{"compound": "CdCN2", "space_group": "I-42d", "method": "PET-OMAD-S (machine-learned potential)", "elastic stiffness constant C44 [GPa]": 12.47, "Poisson's ratio νH in the Hill approximation": 0.399, "longitudinal wave velocity of the polycrystalline aggregate [km/s]": 4.137, "shear sound speed (polycrystalline) [km/s]": 1.699, "Debye temperature (elastic) [K]": 224.6}
{"compound": "In3Ga2P2Bi3", "space_group": "R3m", "method": "PET-OMat-S (machine-learned potential)", "elastic stiffness constant C44 [GPa]": 14.79, "Poisson's ratio νH in the Hill approximation": 0.331, "longitudinal wave velocity of the polycrystalline aggregate [km/s]": 3.056, "shear sound speed (polycrystalline) [km/s]": 1.537, "Debye temperature (elastic) [K]": 161.6}